Simulation summary

r2SCAN+rVV10 predicts that a free-standing 2D crystal of VSeTe (uniaxial Δa/a_0 = +3%, with a the shortest lattice vector) has an electron affinity of 5.2 eV.

PBEsol predicts that tetragonal GaBP2 in P-4m2, tetragonal has a shear modulus (Hill average) of 83.95 GPa, a Young's modulus (Hill average) of 203.2 GPa, an elastic constant C11 of 234.1 GPa, an elastic constant C12 of 34.66 GPa and an elastic constant C13 of 72.35 GPa.